Computed values

We ran PET-OMAD-S (machine-learned potential) on iridium substituting for aluminum in Cr3Si-type Nb₃Al (1 in 8) and found that its substitution energy E_sub is -0.97 eV.
We ran optB88-vdW on tellurium substituting for gallium in GaS (R3̄m, rhombohedral) (1 in 14) (remark: doubtful: it includes the strain energy of another functional's geometry) and found that its substitution energy E_sub is 3.60 eV.
We ran AM05 on scandium substituting for zirconium in Zr₂SbP (P6₃/mmc, hexagonal) (1 in 16) (remark: doubtful: it includes the strain energy of another functional's geometry) and found that its substitution energy E_sub is 0.04 eV.
When lead substituting for vanadium in ZrTi₃V₂C₆ (C2/m, monoclinic) (1 in 6) is calculated with LDA (remark: doubtful: it includes the strain energy of another functional's geometry), the substitution energy E_sub is 8.54 eV.